SevenNet-l3i5 (machine-learned potential) predicts that monoclinic CuMoO$_{4}$ (P2/c) (remark: without LO-TO splitting) has a highest zone-center phonon of 747 cm-1.
HSE06 gives YIr2B2 (Fddd) a computed band gap of 0.00 eV.
N12 gives tetragonal YSb$_{2}$O$_{4}$Cl (P4/mmm) (remark: without LO-TO splitting) a highest zone-center phonon of 561 cm-1.
HSE06 gives tetragonal Cu$_{2}$CdSnTe$_{4}$ (I$\bar{4}$) (remark: doubtful: it includes the strain energy of another functional's geometry) an energy relative to the I-42m order of 6.594 meV/atom.
PET-OMAD-S (machine-learned potential) predicts that BeAg2SiS4 (C2) (I-4 order) has a volume of 18.6 Å³/atom.
r2SCAN predicts that tetragonal Y$_{2}$Co$_{4}$Si$_{3}$P (P4mm) has a formation energy of -0.87 eV/atom.
r2SCAN gives PtCu3Al4 (P4/mmm) a density of states within about 0.2 eV of the Fermi level of 0.229 states/eV per atom.
optPBE-vdW predicts that rhombohedral NaScS$_{2}$ (R$\bar{3}$m) (-3% strain applied along the [11$\bar{2}$0] axis) has a computed smallest direct gap of 2.212 eV.